Simulation summary

compound	symmetry	system	functional	remark	result
Al<sub>7</sub>P<sub>2</sub>AsSb<sub>4</sub>	R3m, #160	substitutional Si impurity at the Sb site (Si<sub>Sb</sub>) (site 1 of 4), substituted fraction x = 1/16	N12	doubtful: the moment doesn't fit the electron count, so bands are partly filled on this k-mesh	computed widest gap near the Fermi level 0.386 eV; computed gap between filled and empty levels 0.000 eV
VInO<sub>4</sub>-V	-	substitutional Mn impurity at the In site (Mn<sub>In</sub>), substituted fraction x = 1/4	DSH	-	computed widest gap near the Fermi level 3.100 eV; computed gap between filled and empty levels 3.100 eV; net spin moment of the cell 4 μB; largest spin moment on one atom 3.643 μB
Ba3SiI2	Fddd	Sn substituting for Si, 1 in 4	vdW-DF-C09	-	computed widest gap near the Fermi level 0.584 eV; computed gap between filled and empty levels 0.584 eV
Ca2SnGeSe4	P2/m	neutral Li interstitial, 32-atom cell	PBEsol	-	computed widest gap near the Fermi level 0.971 eV; computed gap between filled and empty levels 0.000 eV
Zr<sub>2</sub>La<sub>2</sub>O<sub>7</sub> pyrochlore	-	-	r²SCAN+rVV10	-	computed widest gap near the Fermi level 4.511 eV; computed gap between filled and empty levels 4.511 eV
ScAl2N3	P3m1	-	PBEsol0	-	computed widest gap near the Fermi level 4.886 eV; computed gap between filled and empty levels 4.886 eV
CsPS<sub>3</sub>	Immm, #71	substitutional As impurity at the S site (As<sub>S</sub>) (5-fold site), substituted fraction x = 1/18	HSE06	-	computed widest gap near the Fermi level 1.351 eV; computed gap between filled and empty levels 1.351 eV; net spin moment of the cell 1 μB; largest spin moment on one atom 0.338 μB
Al<sub>2</sub>Ga<sub>4</sub>N<sub>3</sub>P<sub>3</sub>	P2, #3	neutral Al vacancy (V<sub>Al</sub>) (site 2 of 2), supercell of 24 atoms	r²SCAN+rVV10	-	computed widest gap near the Fermi level 0.312 eV; computed gap between filled and empty levels 0.000 eV